| crystal | space group | functional | barium p-band centre (occupied states only) [eV] | p-band separation ΔE = E_bottom(F p) − E_top(Ba p) [eV] |
|---|---|---|---|---|
| BaGd2F8 | C2/m | r2SCAN | -8.75 | 4.93 |